DFT results

| crystal | space group | method | remark | calculated bandgap [eV] |
|---|---|---|---|---|
| Ca12SiGe3O4 | Pmm2 | PBE+D3(BJ) | doubtful: the gap is so narrow that the bands may be crossed or inverted | 0.06 |